First-principles data

| compound | symmetry | system | functional | remark | result |
|---|---|---|---|---|---|
| a single Ru adatom on Cu(110) under 3% of biaxial tension | - | - | r²SCAN+rVV10 | this method missed its lab check on metal adatoms; the adatom is metastable, as it's lower once it enters or rearranges the surface | atomic adsorption energy with respect to the isolated atom (negative means binding) -4.450 eV |
| amorphous SiO2 with 4.1 OH per nm² | - | reaction O-[C4H12NSi]* + Ru(EtCp)(dmpd) → O-Ru(EtCp)* + [C4H12NSi]dmpd (Ru(EtCp)(dmpd) = (2,4-dimethylpentadienyl)(ethylcyclopentadienyl)ruthenium) at a full inhibitor layer of bis(dimethylamino)dimethylsilane (bound by SiMe2(NMe2)2 + H* → SiC4H12N* + C2H7N; 2.1 per nm²), 1.45 nm² cell | optB88-vdW//r²SCAN+rVV10 | not checked against measurements; from a constrained structure, not a true saddle; one patch of a glass that a learned potential made; the slab has a lower form | E_TS − E(separated reactants) 2.86 eV; surface reaction barrier starting from the adsorbed state 3.97 eV |
| the aqueous cleavage of the Si-Si bond of Si(SiH3)(NH2)(OH)-SiH3 (a cluster model of silicon with nitrogen) by OH⁻ | - | 3 further explicit waters, etchant at 1 mol/L, associative path | PBE0-D3(BJ)/SMD//B3LYP-D4 | this method missed its lab check | largest free energy barrier at 25 °C measured from the reactants or any preceding minimum 52.8 kJ mol⁻¹; log10 of the per-bond transition state theory rate in s⁻¹ at 25 °C in 1 M etchant 3.5 |
| amorphous oxide with a metal composition of In:Ga:Zn = 3:1:2 | - | O atom (neighbours In at 2.11 Å (which has 6 O), In at 2.17 Å (6 O), In at 2.19 Å (5 O), Zn at 2.23 Å (5 O)), melt-quench model no. 3, without defects, 1 eV smearing, energy calibration from the experimental ZnO peak position | LAK with a full core hole on r²SCAN geometries | not checked against measurements; a learned potential made the glass | maximum cross-section σ_max of the 1st of 4 O K-edge absorption peaks 0.82 Mb; oxygen K-edge photoabsorption cross section at peak 2 of 4 0.72 Mb; O K-edge absorption cross section at the 3rd of 4 peaks 0.76 Mb; σ_peak (O K-edge, peak 4 of 4) 0.79 Mb |
| HZO | Cmmm | chromium incorporated on the hafnium sublattice, under the most favourable growth conditions for the dopant, Δμ_Cr = -4.49 eV and Δμ_Hf = -9.21 eV relative to the elemental phases | r²SCAN with HSE06 band edges | the host itself is unstable; the chemical potentials are unsure; not checked against measurements | defect formation energy at mid-gap 0.16 eV |
| Si(111) surface with each outermost Si atom capped by one H atom | - | Cl atom (in Cl3Hf; bonded to Hf; one of 3 alike) of the adsorbed product of the step Si-H* + HfCl4 → Si-HfCl3* + HCl, adsorption density 0.87 nm⁻² | HSE06 ΔSCF on r²SCAN+rVV10 geometries | its lab check passed, but had no case like this; the product may have lower forms | Cl 2p3/2 binding energy (referenced to the vacuum level of the adsorbate-free surface, calibrated to one measured line) 204.55 eV |
| gaseous SeO2(OH)2 | - | name: dihydroxodioxoselenium | ωB97M-V//ωB97X-D3(BJ) | not checked against measurements | vertical IP 12.09 eV; adiabatic ionization potential 11.29 eV; EA_v 0.02 eV; adiabatic electron affinity 1.78 eV; anion VDE 3.87 eV |
| pseudomorphic Ni on clean cubic TaN(100) | - | - | r²SCAN+rVV10 | - | film strain from lattice mismatch, own FCC (100) reference (+ = tensile, − = compressive) 26.6 %; biaxial misfit strain relative to bcc (100) at equal atomic volume (tensile positive) 12.8 % |